| crystal | system | theory | remark | reaction energy (each species adsorbed separately) [eV] |
|---|---|---|---|---|
| reaction Ru(CH2CHCH2)(CH2CHCH)(cod)* → Ru(CH2CHCH2)(cod)* + CH2CHCH* on Ru(0001) | cod: 1,5-cyclooctadiene | optB88-vdW//rev-vdW-DF2 | this method puts whole depositions too far uphill | -0.05 |
| decomposition of surface-bound CH2CHC to surface-bound CHCHC and hydrogen adatom on Mo(321) | - | RPBE//rev-vdW-DF2 | not checked against measurements | -0.40 |